Within DFT-PBEsol, DyThN₂ [#166] is found to have a PBEsol orientation-averaged coefficient of linear thermal expansion α at 300 K in the full quasiharmonic approximation of 7.3 ppm/K and a PBEsol magnitude of the mean linear thermal expansivity at T = 300 K of 7.1 ppm/K.
IrGe [#62] was studied in DFT-PBEsol, where its PBEsol orientation-averaged coefficient of linear thermal expansion α at 300 K in the full quasiharmonic approximation equals 8.3 ppm/K and its PBEsol percentage of the other modes' thermal expansion cancelled at 300 K by phonons that stiffen on expansion equals 15 %.
Within PBEsol, fully quasi-harmonic, LaAg(CO₃)₂ [#146] is found to have a PBEsol orientation-averaged coefficient of linear thermal expansion α at 300 K in the full quasiharmonic approximation of 25.5 ppm/K.
Within PBEsol, fully quasi-harmonic, Ca2RuH6 [Fm-3m] is found to have a PBEsol orientation-averaged coefficient of linear thermal expansion α at 300 K in the full quasiharmonic approximation of 19.6 ppm/K.
Within PBEsol, fully quasi-harmonic, AlP [P42/mnm] is found to have a PBEsol orientation-averaged coefficient of linear thermal expansion α at 300 K in the full quasiharmonic approximation of 2.5 ppm/K. When AlP (zinc blende, F-43m) is measured, the linear thermal expansion coefficient is 4.5 10⁻⁶/K.
YBe2Al2 [I4/mmm] was studied in DFT-PBEsol, where its PBEsol orientation-averaged coefficient of linear thermal expansion α at 300 K in the full quasiharmonic approximation equals 11.0 ppm/K and its PBEsol percentage of the other modes' thermal expansion cancelled at 300 K by phonons that stiffen on expansion equals 0.0 %.
Zn₅Al [#65] was studied in PBEsol, fully quasi-harmonic, where its PBEsol orientation-averaged coefficient of linear thermal expansion α at 300 K in the full quasiharmonic approximation equals 35.8 ppm/K.
Hf5Si3C [P63/mcm] was studied in DFT-PBEsol, where its PBEsol orientation-averaged coefficient of linear thermal expansion α at 300 K in the full quasiharmonic approximation equals 7.8 ppm/K, its PBEsol percentage of the other modes' thermal expansion cancelled at 300 K by phonons that stiffen on expansion equals 0.0 % and its mismatch between the PBEsol mean linear thermal expansion coefficient over 300–1000 K and 8 × 10⁻⁶ K⁻¹ equals 0.2 ppm/K.
Within DFT-PBEsol, SrRhHgH [#187] is found to have a PBEsol orientation-averaged coefficient of linear thermal expansion α at 300 K in the full quasiharmonic approximation of 12.0 ppm/K and a PBEsol percentage of the other modes' thermal expansion cancelled at 300 K by phonons that stiffen on expansion of 7 %.
Within DFT-PBEsol, MgB₄ [#62] is found to have a PBEsol orientation-averaged coefficient of linear thermal expansion α at 300 K in the full quasiharmonic approximation of 6.4 ppm/K and a PBEsol percentage of the other modes' thermal expansion cancelled at 300 K by phonons that stiffen on expansion of 0.0 %.
Within PBEsol, fully quasi-harmonic, PaRu [#63] is found to have a PBEsol orientation-averaged coefficient of linear thermal expansion α at 300 K in the full quasiharmonic approximation of 8.4 ppm/K.
Lu₃Pd₃SbAs₂ [#189] was studied in DFT-PBEsol, where its PBEsol orientation-averaged coefficient of linear thermal expansion α at 300 K in the full quasiharmonic approximation equals 14.1 ppm/K and its PBEsol percentage of the other modes' thermal expansion cancelled at 300 K by phonons that stiffen on expansion equals 0.0 %.
zinc-blende BeSe was studied in PBEsol, fully quasi-harmonic, where its PBEsol orientation-averaged coefficient of linear thermal expansion α at 300 K in the full quasiharmonic approximation equals 7.4 ppm/K.
Within DFT-PBEsol, Yb3AuHg2Cd3 [P-62m] is found to have a PBEsol orientation-averaged coefficient of linear thermal expansion α at 300 K in the full quasiharmonic approximation of 21.8 ppm/K and a PBEsol percentage of the other modes' thermal expansion cancelled at 300 K by phonons that stiffen on expansion of 2 %.
ZnIn₄Sb₅ [#82] was studied in PBEsol, fully quasi-harmonic, where its PBEsol orientation-averaged coefficient of linear thermal expansion α at 300 K in the full quasiharmonic approximation equals 6.1 ppm/K.
Within DFT-PBEsol, Al₃Ge₅Si₂As₂ [#115] is found to have a PBEsol orientation-averaged coefficient of linear thermal expansion α at 300 K in the full quasiharmonic approximation of 4.3 ppm/K and a PBEsol percentage of the other modes' thermal expansion cancelled at 300 K by phonons that stiffen on expansion of 34 %.
Within DFT-PBEsol, ZrMoP [#189] is found to have a PBEsol orientation-averaged coefficient of linear thermal expansion α at 300 K in the full quasiharmonic approximation of 6.7 ppm/K and a PBEsol percentage of the other modes' thermal expansion cancelled at 300 K by phonons that stiffen on expansion of 0.0 %.
Within DFT-PBEsol, filled skutterudite CaOs4Sb12 [Im-3] is found to have a PBEsol orientation-averaged coefficient of linear thermal expansion α at 300 K in the full quasiharmonic approximation of 11.2 ppm/K and a PBEsol share of the thermal expansion from γ > 0 modes offset by γ < 0 modes at 300 K of 1 %.
CuZr₂S₄ [#227] was studied in DFT-PBEsol, where its PBEsol orientation-averaged coefficient of linear thermal expansion α at 300 K in the full quasiharmonic approximation equals 8.3 ppm/K and its PBEsol percentage of the other modes' thermal expansion cancelled at 300 K by phonons that stiffen on expansion equals 8 %.
Zr₃O [#162] was studied in PBEsol, fully quasi-harmonic, where its PBEsol orientation-averaged coefficient of linear thermal expansion α at 300 K in the full quasiharmonic approximation equals 7.6 ppm/K.
LaMg₄Cu [#189] was studied in DFT-PBEsol, where its PBEsol orientation-averaged coefficient of linear thermal expansion α at 300 K in the full quasiharmonic approximation equals 18.8 ppm/K, its PBEsol share of the thermal expansion from γ > 0 modes offset by γ < 0 modes at 300 K equals 0.0 % and its PBEsol adiabatic pressure derivative of temperature (∂T/∂p)_S at 300 K equals 8.9 K/GPa.
Within DFT-PBEsol, ordered Sr₀.₅Ca₀.₅Tl₇ [#123] is found to have a PBEsol orientation-averaged coefficient of linear thermal expansion α at 300 K in the full quasiharmonic approximation of 46.2 ppm/K, a PBEsol percentage of the other modes' thermal expansion cancelled at 300 K by phonons that stiffen on expansion of 0.0 % and a PBEsol adiabatic pressure derivative of temperature (∂T/∂p)_S at 300 K of 19.5 K/GPa.
MnP-type PdGe [Pnma] was studied in PBEsol, fully quasi-harmonic, where its PBEsol orientation-averaged coefficient of linear thermal expansion α at 300 K in the full quasiharmonic approximation equals 12.8 ppm/K.
SmB2C2 [P4/mbm] was studied in PBEsol, fully quasi-harmonic, where its PBEsol orientation-averaged coefficient of linear thermal expansion α at 300 K in the full quasiharmonic approximation equals 6.0 ppm/K.
Within DFT-PBEsol, ErMgZn₂ [#225] is found to have a PBEsol orientation-averaged coefficient of linear thermal expansion α at 300 K in the full quasiharmonic approximation of 16.8 ppm/K, a PBEsol percentage of the other modes' thermal expansion cancelled at 300 K by phonons that stiffen on expansion of 0.0 % and a PBEsol adiabatic pressure derivative of temperature (∂T/∂p)_S at 300 K of 6.5 K/GPa.
LiMoZn6 [Fm-3m] was studied in DFT-PBEsol, where its PBEsol orientation-averaged coefficient of linear thermal expansion α at 300 K in the full quasiharmonic approximation equals 14.7 ppm/K, its PBEsol percentage of the other modes' thermal expansion cancelled at 300 K by phonons that stiffen on expansion equals 0.0 % and its mean linear CTE mismatch vs 21 × 10⁻⁶/K at 300 K (PBEsol) equals 7.3 ppm/K.
Within PBEsol, fully quasi-harmonic, NdRe4Si2 [Cmmm] is found to have a PBEsol orientation-averaged coefficient of linear thermal expansion α at 300 K in the full quasiharmonic approximation of 5.9 ppm/K.
Within DFT-PBEsol, BaAl₄ [#139] is found to have a PBEsol orientation-averaged coefficient of linear thermal expansion α at 300 K in the full quasiharmonic approximation of 16.0 ppm/K and a PBEsol percentage of the other modes' thermal expansion cancelled at 300 K by phonons that stiffen on expansion of 0.0 %.
Y₂Au₂Pb [#136] was studied in DFT-PBEsol, where its PBEsol orientation-averaged coefficient of linear thermal expansion α at 300 K in the full quasiharmonic approximation equals 16.9 ppm/K, its PBEsol percentage of the other modes' thermal expansion cancelled at 300 K by phonons that stiffen on expansion equals 0.0 % and its mean linear CTE mismatch vs 21 × 10⁻⁶/K at 300 K (PBEsol) equals 5.9 ppm/K.
BaSn₂ [#164] was studied in DFT-PBEsol, where its PBEsol orientation-averaged coefficient of linear thermal expansion α at 300 K in the full quasiharmonic approximation equals 15.7 ppm/K and its PBEsol adiabatic pressure derivative of temperature (∂T/∂p)_S at 300 K equals 11.0 K/GPa.
La₄PdTl₁₂ [#229] was studied in DFT-PBEsol, where its PBEsol orientation-averaged coefficient of linear thermal expansion α at 300 K in the full quasiharmonic approximation equals 22.0 ppm/K, its PBEsol percentage of the other modes' thermal expansion cancelled at 300 K by phonons that stiffen on expansion equals 0.0 % and its mean linear CTE mismatch vs 21 × 10⁻⁶/K at 300 K (PBEsol) equals 1.9 ppm/K.
CaBe2Ge2-type NdNi₂As₂ was studied in DFT-PBEsol, where its PBEsol orientation-averaged coefficient of linear thermal expansion α at 300 K in the full quasiharmonic approximation equals 13.2 ppm/K and its PBEsol percentage of the other modes' thermal expansion cancelled at 300 K by phonons that stiffen on expansion equals 0.0 %.